r²SCAN run on non-crystalline InGaZnO4 formed by cooling at 270 kelvin per picosecond, In atom (bonded to 5 O; 3.55 Å from the defect) at an O vacancy (charge 0; the missing O was bonded to 1 In, 1 Ga and 2 Zn; nearest metals Ga at 1.5 Å, In at 1.9 Å, Zn at 2.2 Å, Zn at 2.5 Å and In at 3.5 Å) (remark: such values missed their lab check, which had only other elements; a learned potential made the glass) finished: indium-115 quadrupolar coupling C_Q = -116 MHz, EFG asymmetry parameter η = 0.54
r²SCAN run on amorphous oxide of In and Ga in the atomic ratio 3:1, In atom (with a share of the trapped electrons; neighbours O at 2.12, 2.13, 2.14 and 2.34 Å; nearest metal In at 3.00 Å; 1.79 Å from the defect) at an O vacancy (charge 0; the missing O was bonded to 3 In; nearest metals In at 1.8 Å, In at 2.2 Å, In at 2.3 Å, In at 2.8 Å and Ga at 3.8 Å) (remark: such values missed their lab check, which had only other elements; a learned potential made the glass) finished: indium-115 quadrupolar coupling C_Q = 232 MHz, EFG asymmetry parameter η = 0.66